Calculated properties

[DFT-PBE] Ti3CN2 in P-3m1, neutral C_i defect, 24 atoms per supercell, pure elements as reference (remark: doubtful: it includes the strain energy of another functional's geometry): ΔE_f = 6.20 eV
[PBE0@PBE] Sb2STe2 in R3m: calculated min. direct gap = 1.084 eV
[DFT-PBEsol] Al2Ga3InN6 in P-4m2, Cd_In defect, on 1 of 4 sublattice sites: energy of substitution = 1.89 eV
[HSE06@PBE] SnGeSeTe in P2_1/m: calculated band gap = 0.84 eV